Computed values

Crystal; Space group; Functional; Energy relative to fcc [meV/atom]
Au; Im3̄m, cubic; RPA@r2SCAN; 28.42